Computed values

Calculations on trigonal Sb1 Te2 [P-3m1] with r2SCAN+D4 yield a magnetization M of 0.0 μ_B/atom.
Calculations on rhombohedral Al12 Zr1 [R-3] with r²SCAN yield a magnetization M of 0.0 μ_B/atom.
With LAK, we obtain for tetragonal Al2 Be15 P32 Si15 [P-4] a magnetization M of 0.0 μ_B/atom.
With r²SCAN, we obtain for tetragonal Cu15 Nb4 S20 Ta1 [P-42m] a magnetization M of 0.0 μ_B/atom.
With r²SCAN, we obtain for monoclinic Be2 Li6 O5 [C2] a magnetization M of 0.0 μ_B/atom.
Calculations on BaNb2O6 [P-3c1] with HSE06 yield a magnetization M of 0.0 μ_B/atom.
Calculations on Be2Al5Si2As9 [C2] with r²SCAN yield a magnetization M of 0.0 μ_B/atom.
Calculations on LiNdSi [P4/nmm] with vdW-DF-cx (remark: 4f moments left out) yield a magnetization M of 0.0 μ_B/atom.
With r²SCAN, we obtain for monoclinic Bi1 Hf17 O48 Ti6 [Cm] a magnetization M of 0.0 μ_B/atom.
Calculations on monoclinic Li10 Mg1 O16 P4 [Pm] with HSE06 yield a magnetization M of 0.0 μ_B/atom.
With HSE06, we obtain for monoclinic Hf7 Mg4 N12 [C2] a magnetization M of 0.0 μ_B/atom.
With r²SCAN, we obtain for hexagonal Hf3 O1 [P6_322] a magnetization M of 0.0 μ_B/atom.